First-principles data

1. hexagonal Ir6TaGeSi [P-6]: PW91 E_f -0.21 eV atom⁻¹
2. AgAlTe2 [Amm2]: LDA E_f -0.12 eV atom⁻¹
3. Sr2NiMoS6 [Fm-3m]: LDA (remark: doubtful: it includes the strain energy of another functional's geometry) E_f -1.02 eV atom⁻¹
4. orthorhombic Li2TaNbO6 [Amm2]: GGA-PBE (remark: doubtful: it includes the strain energy of another functional's geometry) E_f -2.50 eV atom⁻¹
5. tetragonal ZrGeSi2O8 [I-4]: MACE-MPA-0 (machine-learned potential) E_f -2.58 eV atom⁻¹
6. 2H-CuAlO2: LDA (remark: doubtful: it includes the strain energy of another functional's geometry) E_f -2.37 eV atom⁻¹
7. Au4SnSiSb4 [Amm2]: GGA-PBE (remark: doubtful: it includes the strain energy of another functional's geometry) E_f 0.14 eV atom⁻¹
8. tetragonal TaVC2 [P4/mmm]: AM05 (remark: doubtful: it includes the strain energy of another functional's geometry) E_f -0.54 eV atom⁻¹